Calculated properties

Q: What does RPBE give for the Lu adatom on the CrB-type LuSi(010) surface with Lu termination (unreconstructed, termination with the lowest surface energy) (remark: not checked against measurements; uses lower magnetic states in which it wasn't relaxed; this ideal face wouldn't be stable in equilibrium)?
A: The ΔEf^eff vs. stoichiometric bulk at 300 °C is 2.18 eV.

Q: What does ωB97X-D3(BJ) give for gaseous CFI⁻ (doublet, anion of: fluoroiodomethylene)?
A: The E_ZPE is 0.094 eV.

Task: estimate the B2GP-PLYP-D3(BJ)//ωB97X-D3(BJ) result for the gas-phase dissociative electron attachment e⁻ + AlCpH2 → AlCpH⁻ (rearranged) + H (remark: not checked against measurements).
Answer: thermochemical reaction threshold ΔE(0 K) 2.14 eV

Q: What does harmonic transition-state theory on rev-vdW-DF2 give for the reaction RhCp(CO)2* + O* → RhCp(CO)* + CO2* on Rh(211) (remark: this method missed its lab check on barriers; the saddle is only one stage's, and another may be higher; the barrier may be far too high, as the path may not begin at the reactant's lowest pose; DFT didn't follow the whole path)?
A: The log10 kb (s⁻¹ per site, unit coverages) at 300 °C is 3.6.

Task: estimate the RPBE//PBE0-D3(BJ) result for the gas-phase reaction Al(CH3CH(CH2)CH3)2(MeCp) → Al(CH3CH(CH2)CH3)(MeCp)(CH3) + CH3CHCH2 (remark: the same calculation in ωB97M-V missed its lab check on main-group barriers; a bond opens before this saddle, over an unknown barrier).
Answer: single-step activation enthalpy at 298 K 147.4 kJ/mol

Q: What does r²SCAN+rVV10 give for wurtzite GaN with B on 4.17% of the cation sites ((0001) film at -1% biaxial strain, one quasi-random Ga46B2N48 cell, uniform polarization reversal through the layered hexagonal structure)?
A: The cell volume per cation at the saddle point is 22.17 Å^3, the c/a ratio at the transition state is 1.687 and the theoretical band-gap energy (at the transition state) is 2.71 eV.

Q: What does RPBE give for C at an interstitial position in the asymmetric Σ33 interface between (-2 -13 5)- and (-3 -3 2)-faced bcc Mo grains, 33.6° misorientation (site no. 40 of 76 in order of increasing energy from a machine-learning potential, 0.72 solutes per nm²) (remark: not checked against measurements)?
A: The ΔE_seg (reference: solute at its most stable site in bulk Mo, negative = favourable) is -0.95 eV.

Q: What does RPBE on rescaled r²SCAN geometries give for cleavage fracture on a (0001) plane decorated with Be_Ru substitutional defects in ruthenium [No. 194] (3.95 Be atoms/nm² (1 per 4 primitive surface cells), charge-neutral supercell, cleaved between atomic layers 2.13 Å apart) (remark: not checked against measurements)?
A: The W_sep(with Be) − W_sep(pure) per Be atom for rigid cleavage is -0.73 eV, the rigid-block cohesive strength estimated at the separation of maximum traction in r2SCAN is 31.9 GPa and the relative change in peak traction compared with the pure crystal, estimated at the r2SCAN peak opening is -8.6 %.

Q: What does HSE06 (partly with r²SCAN force constants) + T-matrix and Boltzmann transport give for Al on Hf's site in monoclinic HfO2 [P21/c] (charge -1, no free-carrier scattering, 1e20 defects/cm³, 300 K, relaxation-time approximation) (remark: the same calculation in r2SCAN missed its lab check on dopants that give free carriers; the defect's scattering is probably a little low; the host's anharmonic force constants fit less well than usual)?
A: The phonon frequency at 50% thermal conductivity accumulation is 2.1 THz and the cutoff phonon mean free path for 50% accumulation of κ_lat is 40 nm.

Q: What does r²SCAN+rVV10 give for Sc-substituted wurtzite AlN (33.3% cation-site substitution) ((0001) growth plane, -2% biaxial strain, one quasi-random Al32Sc16N48 simulation cell, free of domain walls) (remark: not checked against measurements)?
A: The C11 is 331 GPa, the C12 is 164 GPa, the C13 is 138 GPa, the C33 is 265 GPa and the C44 is 87 GPa.

Q: What does PBEsol + non-self-consistent spin-orbit coupling on rescaled r²SCAN geometries give for a free-standing 2.32 nm thick (110) film of RhAl [Pm-3m] (11 atomic layers, 300 K, current along [001]) (remark: not checked against measurements)?
A: The ballistic-limit G/W is 15.2 G₀/nm, the conductance per unit cross-section in the ballistic limit is 0.510 ×10¹⁵ S/m², the ballistic conductance per area normalized to the bulk value is 1.07 and the fraction of bulk conductivity at the same constant scattering time is 0.887.

Q: What does ωB97M-V/SMD//B3LYP-D4 with 12 explicit outer waters give for the aqueous-phase conversion of [Al(H2O)6]³⁺ to [Al(C4H5NO4)(H2O)3]⁺ by uptake of C4H5NO4²⁻ and loss of 3 H2O (ligand, in any protonation state: L-aspartate) (remark: this method missed its lab check; the method's mean absolute error on like measurements is 1.8 log units)?
A: The log₁₀ K_bind (25 °C) is 12.2 and the standard Gibbs energy of reaction (ΔrG°) at 25 °C is -69.4 kJ/mol.

Task: estimate the HSE06 on r²SCAN+rVV10 geometries result for gallium-doped tetragonal Hf0.5Zr0.5O2 (space group P42/nmc) with Ga on 6.25% of its cation sites and compensating vacancies on 1.56% of its O sites (polar-phase (001) in-plane lattice, ε∥ = -1%, this phase in its lowest-energy epitaxial orientation, single quasirandom Hf15Zr15Ga2O63 supercell) (remark: not checked against measurements).
Answer: top of the occupied states relative to that of the polar orthorhombic Pca2_1 film, anion-aligned -0.14 eV and ΔE_CBM vs polar Pca21 film (anion alignment) 0.44 eV

Q: What does LAK on r²SCAN geometries give for an O atom (bonded to 2 In, 1 Ga and 1 Zn; to 1 In, 1 Ga and 1 Zn without the defect; 2.45 Å from the defect) at an O vacancy (charge +2; the missing O was bonded to 3 In and 1 Zn; nearest metals In at 2.2 Å, In at 2.4 Å, Zn at 2.5 Å, In at 2.5 Å and Zn at 3.1 Å) in InGaZnO4 (amorphous) (remark: such values missed their lab check; a learned potential made the glass)?
A: The ¹⁷O quadrupolar coupling constant C_Q is -2.16 MHz.

Task: estimate the r²SCAN on r²SCAN+rVV10 geometries result for 2H-WSe2 (P63/mmc) with Re on 4.17% of the W sites (6.7×10²⁰ cm⁻³) (bulk layered crystal, periodic array of neutral dopants, at the undoped r2SCAN+rVV10 lattice, site symmetry mm2, no spin-orbit coupling) (remark: not checked against measurements; another form is close in energy, and other methods may prefer it).
Answer: theoretical mean energy of the majority-spin Re d level in the gap (above the valence band edge) 0.87 eV, theoretical bottom of the majority-spin Re d level in the gap (above the valence band edge) 0.65 eV, theoretical top of the majority-spin Re d level in the gap (above the valence band edge) 0.960 eV, filling of the majority-spin Re d level in the gap 97 % and share on Re of the majority-spin Re d level in the gap 32 %

Task: estimate the transition-state theory with Eckart tunneling on ωB97M-V//ωB97X-D3(BJ) result for the gas-phase protolysis Ru(CH3)Cp(CO)2 + HI → RuCpI(CO)2 + CH4 (remark: this method missed its lab check on rates).
Answer: log₁₀ of the rate coefficient in cm³ molecule⁻¹ s⁻¹ at 100 °C in the high-pressure limit -22.7, log₁₀ of the rate coefficient in cm³ molecule⁻¹ s⁻¹ at 200 °C in the high-pressure limit -20.8, log₁₀ of the rate coefficient in cm³ molecule⁻¹ s⁻¹ at 300 °C in the high-pressure limit -19.5 and log₁₀ of the rate coefficient in cm³ molecule⁻¹ s⁻¹ at 400 °C in the high-pressure limit -18.6

Q: What does PBEsol on r²SCAN geometries give for Fe substituting for Ti at the (001) stacking fault in titanium disilicide [No. 70] (R = 1/4[110], b < a < c setting) (remark: not checked against measurements; this method finds another magnetic state)?
A: The E_seg at the site nearest the fault plane, negative for binding is -0.087 eV and the minimum segregation energy among sites near the fault, negative if attractive is -0.120 eV.

Q: What does r²SCAN+rVV10 give for tetragonal (P42/nmc) ZrO2 with La on 6.25% of the cation sites and compensating vacancies on 1.56% of the O sites (clamped to the polar phase's (111) plane at +3% biaxial strain, in its own lowest orientation, one quasi-random Zr30La2O63 cell) (remark: not checked against measurements; the tetragonal cell is distorted, and is tetragonal only on average)?
A: The mean electronic dielectric constant is 4.94.

Q: What does ωB97M-V//ωB97X-D3(BJ) give for the gas-phase reaction CoCp(CO) + Si(NH2)(OSiH3)3 → CoH(NHSi(OSiH3)3)Cp(CO) (second reactant: a molecular model of an amino group on oxide; surface modeled: silicon oxynitride) (remark: not checked against measurements)?
A: The TS enthalpy relative to isolated reactants (triplet surface, T = 298 K) is 116.7 kJ/mol.

Q: What does LC-ωPBE-D3(BJ)/SMD//B3LYP-D4 give for the aqueous cleavage of the Si-O bond of Si(OH)3-OAs(OH)2 (a cluster model of arsenic-doped oxide) by acid hydrolysis with H3O⁺ (plus 3 explicit H2O, etchant conc. 1 M, proceeding associatively) (remark: this method missed its lab check; probably too high, as the hydronium must stay beside the bond)?
A: The complexation free energy at 25 °C (reactant complex minus separated reactants) is 30.0 kJ/mol, the free energy of TS1 (Si–O formation with H transfer) relative to the isolated reactants at 25 °C is 79.0 kJ/mol, the relative Gibbs energy of the intermediate adduct (25 °C, separated reactants taken as zero) is 78.1 kJ/mol, the Gibbs free energy ΔG at 25 °C of the second transition state, in which the Si–O bond breaks and H is transferred, referenced to infinitely separated reactants is 78.2 kJ/mol and the ΔGPC relative to isolated reactants (T = 25 °C) is 34.8 kJ/mol.

Q: What does ωB97X-D3(BJ) give for the transition state of the gas-phase silylation Pt(acac)2 + SiH4 → Pt(SiH3)(acac) + Hacac (singlet path, step 1 of 2; Hacac: acetylacetone (enol), acac: acetylacetonate)?
A: The r_Pt–O (bond cleaved in the reaction) is 1.98 Å, the Pt–O Mayer BO (bond cleaved in the reaction) is 0.85, the r_H–Si (bond cleaved in the reaction) is 1.55 Å, the H–Si Mayer BO (bond cleaved in the reaction) is 0.77, the Pt-Si bond distance (bond that forms during the reaction) is 2.64 Å and the Mayer bond order of the Pt–Si bond formed in the reaction is 0.37.

Q: What does r²SCAN+rVV10 give for the reaction ZrH3* + F* + H2(g) → ZrH4* + HF(g) at a top Zr atom (originally bonded to already come out onto the surface, 6.4 Å from its site, and has 6 F) on fluorinated monoclinic ZrO2(-111), with 18.0 F per nm² (in a rebuilt form of the surface, 1.33 nm² cell) (remark: not checked against measurements; includes a rearrangement of the surface; the surface has many rebuilt forms, and lower ones may exist; the surface is metastable, as it has a lower form)?
A: The reaction energy of the ligand's uptake is 2.13 eV.

Q: What does scalar-relativistic r²SCAN give for a pair of neutral Mn and In atoms in vacuum (classical trajectories on the repulsive branch of the lowest potential curve found, Mn impinging on stationary In, laboratory impact energy) (remark: not checked against measurements)?
A: The nuclear stopping power per unit atomic number density at 148 eV is 289 eV Å², the nuclear stopping power per unit atomic number density at 444 eV is 523 eV Å², the nuclear stopping power per unit atomic number density at 1478 eV is 924 eV Å² and the nuclear stopping power per unit atomic number density at 4435 eV is 1480 eV Å².

Q: What does r²SCAN+rVV10 give for initially bare β-Si3N4(10-10), after replacing 1.5 N per nm² by 3 F each (1.32 nm² cell) (remark: a rebuilt layer, which a real surface needn't reach; from a provisional projection)?
A: The mean ICOHP in the starting surface of the silicon–nitrogen back bonds that remain intact, surface Si subsequently bonded to 1 added F is -8.17 eV and the mean ICOHP of remaining silicon–nitrogen back bonds after the modification at surface Si attached to 1 added F is -8.58 eV.